tetragonal Al4GaP5(100) surface (I-4, tetragonal) (4.3 Å film) was studied in GGA-PBEsol, where its mean nearest-neighbour (NN) spacing equals 2.302 Å, its film thickness measured between the outermost atomic centers equals 3.434 Å and its shortest interatomic distance equals 2.276 Å. A Mn_Ni center in rhombohedral Co3NiSi4 (R3, rhombohedral) (1 in 4) was studied in WC, where its density of states within about 0.4 eV of the Fermi energy equals 0.360 states/eV per atom.